Simulation summary

We ran DFT (PBEsol) on F on C's site in 4H-SiC (space group P63mc) (4H polytype, hexagonal (h) C site, charge +1, F relaxed off the site) (remark: from a small supercell, whose images affect the defect strongly; rough, as an atom is too loosely held to be harmonic) and found that its longitudinal spring constant between fluorine and its nearest silicon atom among the neighbors of its relaxed and initial positions is 5.9 eV/Å², its spring constant for stretching between fluorine and the 2nd closest silicon atom adjacent to it or to its initial position is 0.2 eV/Å², its F–Si stretching force constant for the 3rd to 4th nearest Si among the neighbors of F and of its initial site is 2.0 eV/Å² and its longitudinal spring constant between fluorine and its nearest carbon atom among the neighbors of its relaxed and initial positions is 4.1 eV/Å².